Simulation summary

According to DFT (r2SCAN), Ra₂HfO₄ (I4/mmm) has an electronic permittivity by r2SCAN of 4.10.